Calculated properties

| Formula | System | Functional | Remark | Result |
|---|---|---|---|---|
| unsupported (100) nanosheet comprising 8 cationic layers of t-Hf0.5Zr0.5O2 (P42/nmc) | indexing cell 3.6 × 3.6 × 5.2 Å, alternate-plane Hf/Zr order, substitution per face: 2 × (2 F for one O) per 37 Å² | one-shot HSE06 on r2SCAN+rVV10 orbitals and geometries | this method missed its lab check; it may have no barrier to the lower form; only metastable; the k-mesh can miss a band edge | ionisation potential from the bulk valence band maximum averaged over the two faces 10.61 eV |
| unsupported 8-cation-layer HfO2 (011) slab cleaved from the monoclinic P21/c phase | 37 Å² surface cell, 1 O swapped for NH on each of the top and bottom faces | HSE06 on r2SCAN+rVV10 geometries | not checked against measurements; sensitive to the arrangement of H; the k-mesh can miss a band edge | mean ionization potential (IP) of the top and bottom surfaces 6.79 eV; electron affinity averaged over both surfaces 1.50 eV; computed band-gap energy (counting any surface states) 5.29 eV |
| unsupported (110) nanosheet comprising 7 cationic layers of t-ZrO2 (P42/nmc) | clean slab, indexed to a 3.6 × 3.6 × 5.2 Å bulk cell | one-shot HSE06 on r2SCAN+rVV10 orbitals and geometries | this method missed its lab check; it may have no barrier to the lower form; only metastable; the k-mesh can miss a band edge | ionisation potential from the bulk valence band maximum averaged over the two faces 8.82 eV |
| free-standing (001) slab of polar orthorhombic (Pca21) HfO2 with 6 cation layers | polar axis [001], 1×2 slab with 2 OH⁻ added to the positively poled face and 2 H⁺ to the negatively poled face, 1 Hf replaced by Mg and 1 O removed per 52 Å² cell, Mg in the outermost cation layer of the positively poled face | one-shot HSE06 on r2SCAN+rVV10 orbitals and geometries | not checked against measurements; sensitive to the arrangement of H; the k-mesh can miss a band edge | IE (positive polar face) 7.22 eV; ionisation energy I of the surface with negative bound charge 6.38 eV; electron affinity E_vac − E_C on the side with positive bound polarization charge 2.16 eV; electron affinity E_vac − E_C on the side with negative bound polarization charge 1.32 eV; computed band-gap energy (counting any surface states) 5.05 eV |
| freestanding rutile-type TiO2 (P42/mnm) nanosheet with (110) faces and a thickness of 4 cation layers | 2×1 slab model with a 38 Å² cross section, 2 H2O added to each of its two faces | r2SCAN+rVV10 | not checked against measurements; sensitive to the arrangement of H; the k-mesh can miss a band edge | mean ionization potential (IP) of the top and bottom surfaces 6.42 eV; electron affinity averaged over both surfaces 3.95 eV; computed band-gap energy (counting any surface states) 2.47 eV |
| unsupported 6-cation-layer HfO2 (-111) slab cleaved from the monoclinic P21/c phase | bare, doped with 1 La for Hf and 1 F for O per 44 Å² cell, dopants in the second cation layer | r2SCAN+rVV10 | not checked against measurements; the k-mesh can miss a band edge | ionisation energy at the face closer to the dopants 7.03 eV; far-side ionization potential (IP) 6.56 eV; electron affinity of the surface near the dopants 3.09 eV; electron affinity (EA) at the face farther from the dopants 2.61 eV; computed band-gap energy (counting any surface states) 3.95 eV |